SnMoO5 (P21/m), sheet, layer count 2
functional: HSE06@PBE
ionisation energy: 9.5 eV

Ti2Mo2CN (I-4m2)
functional: DFT (PBE)
frequency of the lowest Γ-point optical mode (negative values denote imaginary frequencies): 124.3 cm-1

Zr8C7N (Fm-3m)
functional: DFT (PBE)
average DOS within approximately ±0.4 eV of the Fermi level: 0.172 states/eV per atom
ΔE_mix vs. Fm-3m ZrN and Fm-3m ZrC: -24.96 meV/atom

BaHfTe3 (Pnma), (100) face, 12.0 Å thick
functional: DFT (PBE)
calculated band gap: 0.6 eV